Computed values

With HSE06, we obtain for C18H15ClN2O2 (P-1) a calculated smallest direct gap of 4.08 eV and a calculated electronic band gap Eg with SOC included of 4.06 eV.

Calculations on In2GaBi (P4/mmm) with r2SCAN+rVV10 yield a spectral extent of optical hyperbolicity of 0.00 eV and an absorptive part ε2 of the interband dielectric function averaged from 800 to 2500 nm of 72.